DFT results

At the LDA level, RuIrCuAl(110) in P4mm (4.0 Å thick film) shows an electronic density of states near the Fermi level (within about 0.2 eV) of 1.209 states/eV per atom.
At the HSE06+D3 level, Sb substituting for S (site 3 of 7) in P2S7 in P-1 (1 in 28) shows a calculated width of the largest electronic gap close to E_F of 1.699 eV, a calculated energy gap between occupied and unoccupied states of 1.699 eV, a total spin moment m_s of the cell of 1 μ_B and a maximum site-projected spin moment of 0.558 μ_B.
According to HSE, Hf₂ZnC(101̄0) in P6₃/mmc (8.4 Å thick film) has a WF of 3.68 eV.
According to r2SCAN+SOC, CaYPt₂ in Fm3̄m has an electronic density of states near the Fermi level (within about 0.4 eV) of 0.415 states/eV per atom.